Computed values

orthorhombic ZnSiN2 by r2SCAN+D3(BJ) (remark: without LO-TO splitting) => ω_max(Γ) 956 cm-1
Ni5Si (Cmmm) by AM05 => theoretical band-gap energy 0.0 eV